1. SrCaZr2O6 (Pmn21, No. 31): r2SCAN, of the electrons alone, at long wavelengths optical refractive index 2.064, birefringence Δn 0.012
2. GaCrO3 (R3c): r2SCAN+U+rVV10, averaged at 300 K mean hole effective mass mh* 3.02 mₑ
3. CsBiO2 (C2/c, No. 15): r²SCAN m*e along the lightest axis 0.91 mₑ, largest principal value of the conduction-band effective mass tensor 1.59 mₑ, electron density-of-states effective mass 1.67 mₑ, splitting between the lowest and next conduction bands at the conduction band minimum 0.81 eV, minimum CB to CB+1 separation ΔE_min around the CBM 0.69 eV, mh* along the lightest direction 1.31 mₑ
4. CuHgSe2 (P-4m2, No. 115): linear response in PBEsol electron-phonon coupling constant 0.57